Q: What does r2SCAN+rVV10 give for the reaction [C6H6N]* + HfCl4 → Cl* + [C6H6N]HfCl3 at a full inhibitor layer of aniline (bound by aniline + OH* → C6H6N* + H2O; 4.6 per nm²), less one molecule per cell, on hydroxylated m-HfO2(-111) (2.3 terminal OH/nm², 2.3 bridging OH/nm²) (lateral cell area: 1.31 nm²) (remark: not checked against measurements; from a constrained structure, not a true saddle; the top may be a constrained point on the way into the layer)?
A: The transition-state energy (relative to the separated reactants) is -0.25 eV and the activation barrier (from the adsorbed state) is 0.43 eV.

Q: What does rev-vdW-DF2//r2SCAN+rVV10 give for the reaction [C2F3O2]* + HfCl4 → Cl* + [C2F3O2]HfCl3* at a full inhibitor layer of CF3COOH (bound by CF3COOH → C2O2F3* + ½ H2; 6.3 per nm²) on bare Ru(0001) (1.57 nm² cell) (remark: not checked against measurements; from a constrained structure, not a true saddle; the top may be a constrained point on the way into the layer)?
A: The transition-state energy (relative to the separated reactants) is 2.13 eV.

Task: estimate the r2SCAN+rVV10 result for the reaction [C2H5S2]* + MoCl5 → Cl* + [C2H5S2]MoCl4 at a full inhibitor layer of 1,2-ethanedithiol (bound by ethanedithiol + OH* → C2H5S2* + H2O; 2.7 per nm²) on amorphous Al2O3 with 7.2 OH/nm² (lateral cell area: 1.11 nm²) (remark: not checked against measurements; an unconfirmed saddle; one patch of a glass that a learned potential made; the slab has a lower form).
Answer: transition-state energy (relative to the separated reactants) -1.10 eV and activation barrier (from the adsorbed state) 0.24 eV

Task: estimate the optB88-vdW//r2SCAN+rVV10 result for the reaction O-H* + MoCl5 → O-MoCl4* + HCl at a full inhibitor layer of aniline (bound by aniline + OH* → C6H6N* + H2O; 3.3 per nm²) on hydroxylated hexagonal La2O3(0001) slab with a surface OH concentration of 10.0 nm⁻² (lateral cell area: 1.20 nm²) (remark: not checked against measurements; a surface atom is drawn up, over an unknown barrier; from a constrained structure, not a true saddle; the reference layer relaxed to a lower form; the slab has a lower form; the surface has many forms, and lower ones may exist; the true top may be higher).
Answer: transition-state energy (relative to the separated reactants) 0.13 eV and shift of the transition-state energy by the inhibitor (inhibited less uninhibited surface, each at its best site) 3.61 eV

Task: estimate the r2SCAN+rVV10 result for the reaction [C4H9S]* + SiH2(NEt2)2 → NEt2* + [C4H9S]SiH2(NEt2) (SiH2(NEt2)2 = bis(diethylamino)silane) at a full inhibitor layer of butanethiol (bound by BuSH → C4H9S* + ½ H2; 6.1 per nm²), less one molecule per cell, on clean tungsten (110) surface (lateral cell area: 1.48 nm²) (remark: not checked against measurements; from a constrained structure, not a true saddle; the reference layer relaxed to a lower form).
Answer: transition-state energy (relative to the separated reactants) 3.76 eV and activation barrier (from the adsorbed state) 4.37 eV

Task: estimate the rev-vdW-DF2//r2SCAN+rVV10 result for the reaction Ru(cymene)(chd) → Ru(cymene)* + chd* (Ru(cymene)(chd) = (1,3-cyclohexadiene)(p-cymene)ruthenium) at a full inhibitor layer of acetic acid (bound by AcOH → C2H3O2* + ½ H2; 5.6 per nm²), less one molecule per cell, on bare TiN(100) (1.78 nm² cell) (remark: not checked against measurements; from a constrained structure, not a true saddle).
Answer: transition-state energy (relative to the separated reactants) 4.65 eV and activation barrier (from the adsorbed state) 5.52 eV

Task: estimate the optB88-vdW//r2SCAN+rVV10 result for the reaction HfCp(NMe2)3 → C11H22HfN3* + H* (by C-H scission; HfCp(NMe2)3 = (cyclopentadienyl)tris(dimethylamido)hafnium) at a full inhibitor layer of (dimethylamino)dimethyl(octyl)silane (bound by SiMe2(nOct)(NMe2) → SiC12H28N* + ½ H2; 1.3 per nm²), less one molecule per cell, on clean copper (111) surface (lateral cell area: 1.48 nm²) (remark: not checked against measurements).
Answer: transition-state energy (relative to the separated reactants) -0.86 eV, activation barrier (from the adsorbed state) 0.74 eV, shift of the transition-state energy by the inhibitor (inhibited less uninhibited surface, each at its best site) -0.33 eV and reaction energy (from the separated reactants to the adsorbed products) -1.12 eV

Q: What does optB88-vdW//r2SCAN+rVV10 give for the reaction O-H* + Ru(EtCp)2 → O-Ru(EtCp)* + EtCpH (Ru(EtCp)2 = bis(ethylcyclopentadienyl)ruthenium) at a full inhibitor layer of acetic acid (bound by AcOH + OH* → C2H3O2* + H2O; 3.8 per nm²), less one molecule per cell, on disordered RuO2 layer on Ru(0001), with 3.8 OH per nm² (a model of ruthenium's native oxide) (1.57 nm² cell) (remark: not checked against measurements; its electronic state is in doubt; one patch of a glass that a learned potential made; the reference layer relaxed to a lower form)?
A: The transition-state energy (relative to the separated reactants) is 0.83 eV, the activation barrier (from the adsorbed state) is 1.95 eV, the shift of the transition-state energy by the inhibitor (inhibited less uninhibited surface, each at its best site) is 0.73 eV, the reaction energy (from the separated reactants to the adsorbed products) is -0.06 eV and the reaction energy (from the separated reactants to the separated products) is 1.00 eV.

Task: estimate the rev-vdW-DF2//r2SCAN+rVV10 result for the reaction OH* + Si(OH)(OtBu)3 → C12H27O4Si* + H2O (Si(OH)(OtBu)3 = tris(tert-butoxy)(hydroxy)silane) at a full inhibitor layer of (dimethylamino)trimethylsilane (bound by SiMe3(NMe2) + H* → SiC3H9* + C2H7N; 2.8 per nm²), less one molecule per cell, on amorphous SiO2 with 4.1 OH/nm² (lateral cell area: 1.45 nm²) (remark: not checked against measurements; one patch of a glass that a learned potential made; the slab has a lower form).
Answer: transition-state energy (relative to the separated reactants) 0.74 eV, activation barrier (from the adsorbed state) 1.60 eV, shift of the transition-state energy by the inhibitor (inhibited less uninhibited surface, each at its best site) 0.69 eV, reaction energy (from the separated reactants to the adsorbed products) 0.25 eV and reaction energy (from the separated reactants to the separated products) 0.49 eV